First-principles data

## Ta(NtBu)(NEt2)3 adsorbed on Ge(100)-(2×1), with one H on each dimer atom, adsorbed as the whole molecule, 0.39 per square nanometre
r2SCAN+rVV10 results
distortion energy of the surface on adsorption: 0.01 eV
adsorbate distortion energy: 0.01 eV
interaction energy (E_int) of the distorted fragments, adsorbate and surface: -0.83 eV
adsorption energy contribution from nonlocal vdW correlation: -0.66 eV

## adsorbed SiHCl2 on the Si-terminated tetragonal-phase MoSi2(112) slab with a preadsorbed C6H6 coverage of 1.8 nm⁻², surface cell area 1.65 nm²
r2SCAN+rVV10//rev-vdW-DF2 results
remark: the same calculation in rev-vdW-DF2 missed its lab check on clean surfaces
ΔEf (vs. HCl(g), SiH4(g), H2(g)): -2.67 eV

## HZO [Pc, No. 7], sulfur incorporated on the oxygen sublattice, 2Hf+1Zr-coordinated O site (mean 2.11 Å), net spin polarization 0 μB in the +4 charge state and 1 μB in the +3 charge state, +4 state taken in its metastable configuration
DD-r2SCAN results
remark: it has rearranged away from the named sites; one charge is never the lowest (negative U)
(4+/3+) level relative to the valence band maximum: 2.17 eV
(4+/3+) level's depth below the conduction band minimum: 4.16 eV

## α-quartz silica, sulfur-zirconium pair (S_{O}–Zr_{Si}), spin magnetic moments of 0 and 1 μB in charge states +2 and +1, respectively, metastable in charge state +2
r2SCAN meta-GGA results
remark: it has rearranged away from the named sites; this method missed its lab check
(2+/+) level relative to the valence band maximum: 0.01 eV
(2+/+) level's depth below the conduction band minimum: 6.60 eV

## single iron adatom on bare WC(0001) ending in W
RPBE results
remark: the same calculation in r2SCAN+rVV10 missed its lab check on barriers
surface migration energy by the hopping mechanism, easiest direction: 0.270 eV

## Cu [Fm-3m], Zn-Cl pair (Zn on Cu's site and Cl on Cu's site), 108-site supercell, 4.39 Å apart, on lattice sites 4.37 Å apart, sharing 2 host neighbours
r2SCAN meta-GGA results
change in relaxation volume upon pair formation: -0.1 Å³
greatest distance moved by a host atom: 0.09 angstrom
Bader charge on Zn: 0.28 e
shortest zinc-copper distance: 2.51 angstrom
off-centre shift of zinc relative to its lattice site: 0.01 angstrom
Bader charge on Cl: -0.61 e

## Ga dangling bond (backed by three N) with added SH near the interface of Al2SiO5 on GaN(0001), distance from interface 1 0.8 Å, within GaN, (0001) Ga-face in contact with Al2SiO5
HSE06 hybrid DFT results
remark: one site in one model; the site was built around H, so may be tight; a lower structure may be missing; the passivant also bonds to other atoms; includes a wider rearrangement of the stack; its depth differs with its charge; not checked against measurements
passivation reaction energy (negative if exothermic) exchanging atoms with orthorhombic S8 and H2 molecules (Fermi level at mid-gap of GaN): 1.17 eV
passivation energy ΔE_pass with H2S as precursor and 1/2 H2 as by-product (negative = exothermic), EF at midgap of GaN: 1.60 eV

## gaseous Co(CO)(NO)(NMe3), name: carbonyl(nitrosyl)(trimethylamine)cobalt
PBE0-D3(BJ)//ωB97X-D3(BJ) results
remark: not checked against measurements
first vertical ionization energy: 6.64 eV
AIE: 6.42 eV
EA (adiabatic): 0.42 eV
VDE of the anion: 0.80 eV

## Se-doped GaSb (F-43m, 6.25% of Sb sites substituted, 1.1×10²¹ cm⁻³), neutral dopant superlattice, r2SCAN+rVV10 cell parameters of the undoped host
r2SCAN meta-GGA results
remark: the same calculation in HSE06 missed its lab check
relative change in optical effective mass due to spin-orbit coupling for the undoped host with rigid bands at the same electron density: 2 %

## amorphous Ga-Zn oxide (Ga:Zn = 5:1), O atom (bonded to 3 Ga; 3.67 Å from the defect) at an O vacancy (charge +2; the missing O was bonded to 3 Ga; nearest metals Ga at 1.8 Å, Ga at 2.0 Å, Ga at 2.4 Å, Ga at 3.2 Å and Ga at 3.2 Å)
LAK on r2SCAN geometries results
remark: such values missed their lab check; a learned potential made the glass
¹⁷O quadrupole coupling constant (C_Q): 5.00 MHz

## reaction H2O* + Cl* → HCl* + OH* on Mo(110) precovered with 5.3 Cl per nm², surface cell area 1.12 nm²
r2SCAN+rVV10//rev-vdW-DF2 results
remark: not checked against measurements; the layer rearranges into a higher form than its reference, and a lower one may exist; an adsorbed state may be short-lived
reaction energy E_rxn, non-interacting separate adsorbates: 0.89 eV

## reaction 3 Al(CH3CH(CH2)CH3)3(g) + 2 Ni(PF3)4(g) → Ni2Al3(s) + 9/2 CH3CH(CH3)CH3(g) + 9/2 CH3C(CH2)CH3(g) + 8 PF3(g)
RPBE//rev-vdW-DF2 results
remark: this method missed its lab check, putting depositions too far uphill
ΔE_elec of reaction: -1.83 eV
Gibbs free energy of reaction at 200 °C and 1 bar partial pressure of each gas: -11.40 eV
Gibbs free energy of reaction at 300 °C and 1 bar partial pressure of each gas: -13.23 eV
Gibbs free energy of reaction at 400 °C and 1 bar partial pressure of each gas: -15.03 eV

## reaction AlCpI* → AlI* + (Cp)* on Al/Cu-terminated η2-CuAl(001) (axes b < c < a)
harmonic transition-state theory on rev-vdW-DF2 results
remark: this method missed its lab check on barriers; the saddle has no imaginary mode on a rigid slab
log10 of the reverse rate constant in s⁻¹ at 300 °C, per site at unit coverages: 6.8

## amorphous Ga-Zn oxide (Ga:Zn = 1:2), Zn atom (bonded to 4 O; 3.34 Å from the defect) at an O vacancy (charge +2; the missing O was bonded to 4 Zn; nearest metals Zn at 2.2 Å, Zn at 2.6 Å, Zn at 2.8 Å, Ga at 3.1 Å and Zn at 3.3 Å)
HSE06 on r2SCAN geometries results
remark: such values missed their lab check; a learned potential made the glass; includes a lasting rearrangement of the glass
zinc-67 quadrupolar coupling C_Q: 18.3 MHz

## transition state of the gas-phase ligand exchange Cu(acac)2 + SiH2I2 → Cu(acac)I + SiH2IOC(CH3)(CHC(CH3)(O)), doublet path; acac: acetylacetonate
ωB97X-D3(BJ) results
length of the forming Si–O bond: 2.61 angstrom
MBO of the forming Si–O bond: 0.10

## clean InSb(110), reaction Sb(CH3)3(g) → Sb(CH3)2* + CH3* (dissociative adsorption; Sb(CH3)2 goes to the Sb atom and CH3 to the In atom) at two bonded surface atoms (bare In and bare Sb), 1.80 nm² cell
r2SCAN+rVV10 results
d_Sb-Sb (new bond, final state): 2.84 angstrom
C–In distance for the bond formed in the reaction, in the product: 2.18 angstrom

## 3C-SiC(001)-2×1, otherwise H-covered, band of the bend of SiH bonded to two C and Si (the higher in wavenumber of 2 such; one mode per cell) beside the reacting site before the step C2H2(g) → C2H2* (at the two atoms of one dimer (bare Si and bare Si)), cell area 1.5 nm²
rev-vdW-DF2 results
remark: not checked against measurements; less sure, as it couples to atoms that were held
integrated IR absorption intensity per cell, polarised along the surface normal: 0.0 km/mol

## a C dangling bond (backed by three Si, a C adatom over a second-layer C) with B in place of the C near the interface of SiO2 on the polar faces of 4H-SiC, 0.4 Å into the amorphous SiO2 from interface 1, the Si face, (0001), of 4H-SiC against SiO2
HSE06 hybrid DFT results
remark: one site in one model; shallow levels aren't counted
equilibrium charge state for EF = E_VBM of 4H-SiC: 2 e
stable charge state for EF at the 4H-SiC conduction band minimum: 0.00 e

## (001)-oriented silicon with a chemisorbed hydrogen adlayer (2×1 reconstruction), reaction Ga(CH3)3(g) + H* → Ga(CH3)2* + CH4(g) (exchange with a surface group; the two bonds swap partners) at a surface Ge atom next to Ge, 2.36 nm² supercell
HSE06-D3(BJ)//r2SCAN+rVV10 with a CCSD(T) cluster correction results
remark: not checked against measurements
ΔE‡ relative to the adsorbed reactants: 1.09 eV
energy of the transition state with respect to the infinitely separated reactants: 0.59 eV
reverse barrier height measured from the adsorbed product state: 1.97 eV
overall kinetic barrier (largest E_later − E_earlier over all pairs of states, counting desorption): 1.09 eV

## hafnon (hafnium silicate), diffusion of oxygen-site nitrogen via oxygen vacancies, path: the lowest for long-range travel along one line, charge -1
DFT (PBEsol) results
remark: a rival form or path lies close; not checked against measurements
lowest principal value of the elastic dipole difference, saddle point minus orientation-averaged ground state (positive = expansive): -0.3 eV
middle eigenvalue of ΔP = P_saddle − ⟨P_ground state⟩, with ⟨ ⟩ the average over orientations (positive for lattice expansion): 4.6 eV
highest principal value of the activation elastic dipole tensor (saddle point minus orientation-averaged ground state, positive for expansion): 14.7 eV

## amorphous Ga-Zn-O with Ga:Zn = 1:1, O atom (neighbours Ga at 1.89 Å (which has 4 O), Ga at 1.89 Å (4 O), Zn at 2.09 Å (5 O), Zn at 2.16 Å (4 O)), quenched structure 5, no defects
r2SCAN ΔSCF results
remark: not checked against measurements; a learned potential made the glass
oxygen 1s core-level binding energy minus its mean value in the film without defects: 0.45 eV

## elementary step AlCl4* → AlCl3* + Cl* on D0₂₃-type ZrAl3(110) with Al termination
optB88-vdW//rev-vdW-DF2 results
remark: the same calculation in rev-vdW-DF2 missed its lab check; no saddle was found on the path
E_max(proposed path) − E(adsorbed reactant): 0.00 eV

## H:Si(100)-2×1 with both atoms of every dimer singly terminated, reaction Si-H* + Ti(OMe)4 → Si-Ti(OMe)3* + MeOH (ligand exchange on a hydrogen-ended surface), 1.18 nm² supercell
r2SCAN+rVV10 results
saddle-point distance R(H···O) of the bond formed in the reaction: 1.10 angstrom
saddle-point distance R(Ti···Si) of the bond formed in the reaction: 3.57 angstrom
TS bond length of the scissile Si-H bond: 1.98 angstrom
TS bond length of the scissile Ti-O bond: 2.00 angstrom

## the aqueous equilibrium [Ru(C3H2O4)2(H2O)2]⁻ + C3H2O4²⁻ ⇌ [Ru(C3H2O4)3]³⁻ + 2 H2O, ligand, in any protonation state: malonate
PBE0-D3(BJ)/SMD//B3LYP-D4 with 12 explicit outer waters results
remark: the same calculation in ωB97M-V/SMD missed its lab check; the method's mean absolute error on like measurements is 3.3 log units
log K for binding at 25 °C: 1.3